Simulation summary

r2SCAN+rVV10 run on C₁₆H₈F₈I₄S₂ (#2) finished: average QTAIM charge of C = 0.24 e, average QTAIM charge of H = 0.07 e, average QTAIM charge of S = 0.00 e, average QTAIM charge of I = 0.26 e, average QTAIM charge of F = -0.68 e